Compound & Space group & Theory & Result \\
\hline
triclinic C16H8Cl2N2O2S2 & No. 2 & HSE06 & calculated E_g (direct) 1.77 eV; bandgap calculated with spin–orbit coupling (SOC) 1.77 eV \\
orthorhombic HfIrAl2 & No. 63 & r2SCAN & absolute value of the nuclear quadrupole coupling constant of aluminum 6.12 MHz; highest-frequency Al NQR line 1.82 MHz \\
InSe & Pmmn & r²SCAN+rVV10 & absorption cross section per unit volume of a small sphere in water from 400 to 700 nm 9.5 μm²/μm³; absorption cross section per unit volume of a small sphere in water from 700 to 1350 nm 4.3 μm²/μm³ \\
rhombohedral Ca2Pd3Ga & No. 166 & r2SCAN & elastic stiffness C11 160 GPa; elastic stiffness C12 57.1 GPa; elastic stiffness C13 63.4 GPa; elastic stiffness C33 172 GPa; elastic stiffness C44 23.3 GPa; elastic stiffness C14 5.6 GPa \\
orthorhombic LaZn2GeN & No. 63 & r2SCAN & bulk modulus K 102 GPa \\
monoclinic Mg2CrWO6 & No. 14 & r²SCAN+U & depth of the opposite-spin VBM below the overall VBM 2.41 eV; opposite-spin CBM relative to the overall CBM 0.59 eV \\
SrAg4Bi & F-43m & r2SCAN & interband part of Im ε(ω) at a photon energy of 0.5 eV 0.00; interband part of Im ε(ω) at a photon energy of 0.75 eV 0.41; interband part of Im ε(ω) at a photon energy of 1 eV 13; interband part of Im ε(ω) at a photon energy of 1.25 eV 40; interband part of Im ε(ω) at a photon energy of 1.5 eV 38; interband part of Im ε(ω) at a photon energy of 2 eV 23 \\
orthorhombic TiIBr & No. 31 & HSE06 & calculated VBM–CBM gap 2.55 eV \\